DFT results

Pt3Se4S2 (space group R3), neutral S-on-Se antisite (site 1 of 2), cell size N_atoms = 36; r2SCAN+rVV10; density of states within about 0.4 eV of the Fermi level 0.171 states/eV per atom
ZrWS3Se (space group P3m1); GFN1-xTB (tight binding) (remark: doubtful: it relaxed to a cell whose proportions differ from the given one's by over 8%); density of states within about 0.4 eV of the Fermi level 0.285 states/eV per atom
TaNbCN (space group R3m); LDA; density of states within about 0.4 eV of the Fermi level 0.307 states/eV per atom
theta-CuGa2 (space group P4/mmm), neutral Cu-on-Ga antisite, 24-atom cell; r2SCAN; density of states within about 0.4 eV of the Fermi level 0.269 states/eV per atom
W2V2S7Te (space group P3m1), substitutional P on the S site (site 7 of 7), P doping level: 14.3%; r2SCAN; density of states within about 0.4 eV of the Fermi level 0.427 states/eV per atom; spin polarisation near the Fermi level -20.95 %; net spin moment of the cell 1.733 μB; largest spin moment on one atom 0.930 μB
alpha-CTa2 (space group P-3m1), neutral Ta vacancy, 27-atom cell; PBE; density of states within about 0.4 eV of the Fermi level 0.431 states/eV per atom
VSi5C6 (space group P-4m2); LAK; density of states within about 0.4 eV of the Fermi level 0.184 states/eV per atom
CsCl-type IrAl; PBE (remark: doubtful); density of states within about 0.4 eV of the Fermi level 0.246 states/eV per atom
B2 TiOs (space group Pm-3m), substitutional Pt on the Os site, substitution level 1/16; PBEsol; density of states within about 0.4 eV of the Fermi level 0.310 states/eV per atom
Sc3B5As8 (space group Pm); PBE; density of states within about 0.4 eV of the Fermi level 0.274 states/eV per atom
AgAlSb4O12 (space group P2/m), substitutional Sn on the Sb site (site 2 of 2), Sn doping level: 25%; PBEsol (remark: doubtful); density of states within about 0.4 eV of the Fermi level 0.193 states/eV per atom
SnGe9 (space group R3m), substitutional Al on the Sn site, substitution level 1/4; vdW-DF-cx; density of states within about 0.4 eV of the Fermi level 0.080 states/eV per atom